1. strontium lead niobium oxide (SrPbNb2O6) (Fm-3m), antimony incorporated on the lead sublattice, 1 in 4: rSCAN (remark: doubtful: the cell's symmetry or starting geometry may have kept it from a lower structure) density of electronic states g(E) within roughly 0.4 eV on either side of the Fermi level 0.360 states/eV per atom
2. Cd3GeS4 (R3m): r²SCAN density of electronic states g(E) within roughly 0.4 eV on either side of the Fermi level 0.071 states/eV per atom
3. MoReS2Te2 (Imm2), neutral rhenium self-interstitial, 24-atom cell: r2SCAN+SOC density of electronic states g(E) within roughly 0.4 eV on either side of the Fermi level 0.345 states/eV per atom
4. In2AlGa5 intermetallic (Fmmm), mercury incorporated on the gallium sublattice (12-fold site), 10% Hg: GGA-PBE density of electronic states g(E) within roughly 0.4 eV on either side of the Fermi level 0.408 states/eV per atom
5. Ga2NP (P3m1), under -4.5% of biaxial strain in the (0001) plane: GGA-PBE density of electronic states g(E) within roughly 0.4 eV on either side of the Fermi level 0.102 states/eV per atom
6. Cr3NiSb4 (P-3m1): LDA density of electronic states g(E) within roughly 0.4 eV on either side of the Fermi level 0.752 states/eV per atom, DOS spin polarization near E_F 1.66 %, largest single-site spin moment (m_max) 2.413 Bohr magnetons
7. TiH (titanium monohydride) (Fm-3m), tungsten incorporated on the titanium sublattice, 1 in 16: r²SCAN density of electronic states g(E) within roughly 0.4 eV on either side of the Fermi level 0.710 states/eV per atom
8. TiNb2MoN4 (P-3m1): vdW-DF-cx density of electronic states g(E) within roughly 0.4 eV on either side of the Fermi level 0.380 states/eV per atom
9. Ga2AsBi (R3m), antimony incorporated on the arsenic sublattice, 1 in 13: PBE+D3(BJ) density of electronic states g(E) within roughly 0.4 eV on either side of the Fermi level 0.110 states/eV per atom
10. NaMnFeAs2 (Cmme): GGA-PBE density of electronic states g(E) within roughly 0.4 eV on either side of the Fermi level 0.670 states/eV per atom, DOS spin polarization near E_F -30.96 %, largest single-site spin moment (m_max) 1.975 Bohr magnetons
11. InGaTe2 (P2/m), neutral O interstitial, 24-atom cell: GGA-PBEsol density of electronic states g(E) within roughly 0.4 eV on either side of the Fermi level 0.406 states/eV per atom
12. hexagonal hafnium diboride, magnesium incorporated on the hafnium sublattice, 25% Mg: r²SCAN density of electronic states g(E) within roughly 0.4 eV on either side of the Fermi level 0.136 states/eV per atom
13. NbW2CrP2 (P4mm): r²SCAN density of electronic states g(E) within roughly 0.4 eV on either side of the Fermi level 0.468 states/eV per atom
14. LaYPd5Zn5 (P3m1), Al substituting for Zn (site 3 of 3), 1 in 15: GGA-PBEsol density of electronic states g(E) within roughly 0.4 eV on either side of the Fermi level 0.431 states/eV per atom
15. tantalum niobium carbide (Ta4NbC5) (R-3m), chlorine incorporated on the carbon sublattice (site 2 of 3), 1 in 20: r²SCAN density of electronic states g(E) within roughly 0.4 eV on either side of the Fermi level 0.308 states/eV per atom
16. IrPtGeSi (Pmc21), neutral interstitial nitrogen, 32-atom cell: optB88-vdW density of electronic states g(E) within roughly 0.4 eV on either side of the Fermi level 0.203 states/eV per atom
17. ruthenium nickel silicide (RuNiSi) (Pm), neutral silicon on the ruthenium site (site 1 of 4), 24-atom cell: GGA-PBEsol density of electronic states g(E) within roughly 0.4 eV on either side of the Fermi level 0.602 states/eV per atom
18. barium strontium zinc germanide (BaSrZn2Ge2) (P-6m2), neutral germanium self-interstitial, 24-atom cell: GGA-PBE density of electronic states g(E) within roughly 0.4 eV on either side of the Fermi level 0.361 states/eV per atom
19. tantalum niobium selenide (TaNbSe8) (P422): GGA-PBEsol density of electronic states g(E) within roughly 0.4 eV on either side of the Fermi level 0.261 states/eV per atom
20. niobium titanium oxide (NbTi3O8) (Cmmm): AM05 density of electronic states g(E) within roughly 0.4 eV on either side of the Fermi level 0.498 states/eV per atom
21. Sn2Pb2Si4C5Ge3 (Pm): optB86b-vdW density of electronic states g(E) within roughly 0.4 eV on either side of the Fermi level 0.191 states/eV per atom
22. GaAl intermetallic (R-3m), lead incorporated on the gallium sublattice, 1 in 25: PBE+D3 density of electronic states g(E) within roughly 0.4 eV on either side of the Fermi level 0.392 states/eV per atom
23. hafnium zirconium nitride (HfZrN2) (P-6m2), neutral nitrogen vacancy defect, 36-atom cell: GGA-PBE density of electronic states g(E) within roughly 0.4 eV on either side of the Fermi level 0.287 states/eV per atom
24. HgGeSb2 (R3m), silicon incorporated on the antimony sublattice (next to 3 Ge and 1 Hg), 25% Si: revPBE+D3(BJ) density of electronic states g(E) within roughly 0.4 eV on either side of the Fermi level 0.328 states/eV per atom